| Crystal | Space group | Method | Optical reflectivity R at 450 nm [%] | Optical reflectivity R at 550 nm [%] | Optical reflectivity R at 633 nm [%] | Optical reflectivity R at 650 nm [%] |
|---|---|---|---|---|---|---|
| AgAuSn6 intermetallic | #148 | r2SCAN | 81 | 80 | 81 | 82 |
| tantalum ruthenium boride Ta3RuB7 | #63 | r2SCAN | 56 | 63 | 64 | 64 |
| Y2Mg3Cu intermetallic | #166 | r2SCAN | 44 | 53 | 66 | 67 |
| yttrium nickel gallium silicide Y2Ni3GaSi4 | #115 | r2SCAN | 47 | 49 | 46 | 45 |
| nickel antimonide Ni5Sb | #65 | r2SCAN | 56 | 63 | 65 | 65 |
| LaHfAs2 | R-3m | r2SCAN | 38 | 38 | 33 | 32 |
| Y6Ge2SbSe3 | C2/m | r2SCAN+rVV10 | 34 | 33 | 36 | 37 |
| lanthanum rhodium tin antimonide La2Rh4Sn3Sb | #115 | r2SCAN | 42 | 48 | 47 | 48 |
| lanthanum copper germanide LaCuGe | #187 | r2SCAN | 42 | 43 | 43 | 43 |
| La5Y2In | Fmm2 | r2SCAN | 63 | 65 | 65 | 65 |
| NbCoGa | P-62m | r2SCAN | 57 | 58 | 57 | 58 |
| yttrium indium silicide Y4InSi3 | #25 | r2SCAN | 42 | 43 | 40 | 40 |